Computed values

Compound	Space group	Method	Remark	Result
LiLaSbH	P4/nmm, tetragonal	DFT-r2SCAN	-	electrons per atom (filled shells, La 5d) 1.9; electrons per atom (filled shells, La 4f) 0.2; band centre from the valence band top (filled shells, La 4f) -2.09 eV; electrons per atom (filled shells, Sb 5s) 1.5; band centre from the valence band top (filled shells, Sb 5s) -9.14 eV; electrons per atom (filled shells, Sb 5p) 4.1
HfTiN2	P4/mmm	DFT-r2SCAN	-	unscreened plasma energy of free electrons 7.90 eV; lowest plasmon 2.90 eV; width of clear window above plasmon 0.00 eV; plasmonic quality −ε1/ε2 at 633 nm 4.2; sunlight absorbed by an opaque piece 20 %; daylight through a 10 nm film 70 %
RbNaNi2Cl8	R-3, rhombohedral	r2SCAN+U+rVV10	-	calculated least direct gap 1.55 eV
LaNiRhGe2	I-4m2, tetragonal	DFT-r2SCAN	-	field gradient Vzz (La) -3.12 ×10²¹ V/m²; field gradient's asymmetry (La) 0.00; quadrupole coupling size (La) 15.6 MHz; highest NQR line (La) 3.33 MHz; field gradient Vzz (Ni) -4.39 ×10²¹ V/m²; field gradient's asymmetry (Ni) 0.00
Sc8MgHf2	C2/m, monoclinic	DFT-r2SCAN	-	magnetic moment 0.0 μB per atom
MgNi3Ga2	P6_3/mmc, hexagonal	DFT-r2SCAN	-	mean Bader charge (Mg) 1.61 e; mean Bader charge (Ni) -0.60 e; mean Bader charge (Ga) 0.10 e
NdCrOSe2	C2/m	DFT-r2SCAN	4f moments left out	log moment slope with log volume 0.41; hydrostatic bulk modulus 100 GPa
C8H17N5O5Zn	C2, monoclinic	r2SCAN+rVV10	-	electron mass (along c) 5.8 m_e
C24H10F10Hg	P-1	r2SCAN+rVV10 shifted to the HSE06 gap	-	refractive index at 589 nm (at 33° from b) 1.52; refractive index at 589 nm (at 28° from a) 1.92; refractive index at 589 nm (at 32° from c) 2.09
MgZrCu3	Cmcm	DFT-r2SCAN	-	interband ε2 (3 eV) 9.6; interband ε2 (5 eV) 5.7
RbH3P2O6	P-1	DFT-r2SCAN	-	elastic constant (C45) 0.8 GPa; elastic constant (C46) -0.8 GPa; elastic constant (C56) 4.2 GPa
Bi2MoSbO8	Cmmm, orthorhombic	r2SCAN+U	-	elastic constant (C44) 26.5 GPa; elastic constant (C55) 113 GPa; elastic constant (C66) 17.8 GPa
Cs2HgSBr6	I4/mmm, tetragonal	DFT-HSE06	-	calculated least direct gap 2.23 eV; calculated band gap with spin-orbit coupling 2.00 eV; calculated least direct gap with spin-orbit coupling 2.23 eV
Na3Ce2NpTe6	C2/m	r2SCAN+rVV10	-	energy above hull 0.0 meV/atom; cohesive energy 4.16 eV/atom; density 5.63 g/cm³; formation energy with spin-orbit coupling -1.469 eV/atom
C18H15CrNO3	P-1, triclinic	r2SCAN+rVV10	-	electron effective mass 7.10 electron masses
Ba2GeS5	Cm, monoclinic	r2SCAN+rVV10	-	shear modulus 14.5 GPa; Young's modulus 38.3 GPa; Poisson ratio 0.32; density 3.89 g/cm³; hydrostatic bulk modulus 35.7 GPa; universal anisotropy index 1.4